Calculated properties

Task: estimate the r2SCAN meta-GGA result for an O atom (bonded to 2 In and 1 Ga; 3.23 Å from the defect) at interstitial H (charge -1; as a hydroxyl; nearest metals In at 2.5 Å, In at 2.7 Å, Ga at 2.9 Å, In at 3.0 Å and Ga at 3.0 Å) in reduced-density amorphous InGaZnO4 (ρ = 5.53 g cm⁻³) (remark: not checked against measurements; a learned potential made the glass; it may ionize in a larger cell; metals trap two of the electrons, and in HSE06 such forms are almost never as stable as charge +1; without the cell's charged background, about 0.2 eV higher per unit of positive charge; with the core hole its sign may differ).
Answer: initial-state O 1s binding-energy shift (relative to its element's mean in the defect-free film) -0.07 eV and initial-state O 1s binding-energy shift (relative to the same atom without the defect) 0.25 eV